[r2SCAN+U] triclinic Cu2MnO24P6Ti3 [#1]: magnetic moment = 0.1 Bohr magnetons per atom
[r2SCAN+rVV10] monoclinic Ba5P3 [#12]: magnetic moment = 0.0 Bohr magnetons per atom
[r²SCAN] rhombohedral CsF6Po [#166]: magnetic moment = 0.0 Bohr magnetons per atom
[r2SCAN+U] monoclinic O3VY [#14]: magnetic moment = 0.0 Bohr magnetons per atom
[r2SCAN+rVV10] triclinic InOY3 [#2]: magnetic moment = 0.0 Bohr magnetons per atom
[r2SCAN+rVV10] monoclinic CdNp3Rb2S8 [#8]: magnetic moment = 0.6 Bohr magnetons per atom
[r2SCAN+rVV10] rhombohedral Ba2GaZn [#160]: magnetic moment = 0.0 Bohr magnetons per atom
[r2SCAN+U] monoclinic O13V6 [#8]: magnetic moment = 0.2 Bohr magnetons per atom